PET-MAD-S 1.6 (machine-learned potential) predicts that Re at the Cu position (Re<sub>Cu</sub>) (site 1 of 2) in famatinite (Cu<sub>3</sub>SbS<sub>4</sub>) (1 in 12) has a substitution energy of 1.43 eV.
r2SCAN+SOC gives Si at the Ga position (Si<sub>Ga</sub>) in Sc<sub>2</sub>Ag<sub>3</sub>Ga<sub>2</sub> (C2/m, no. 12) (1 in 8) (remark: doubtful: it includes the strain energy of another functional's geometry) a substitution energy of 0.03 eV.
HSE06 gives Te substituting for Bi in RhBiS (P213) (1 in 8) (remark: doubtful: it includes the strain energy of another functional's geometry) a substitution energy of 0.30 eV.
r2SCAN+SOC gives Pb at the Ag position (Pb<sub>Ag</sub>) in SrLa<sub>2</sub>Ag<sub>2</sub>Al<sub>7</sub> (C2/m, no. 12) (1 in 6) (remark: doubtful: it includes the strain energy of another functional's geometry) a substitution energy of 0.80 eV.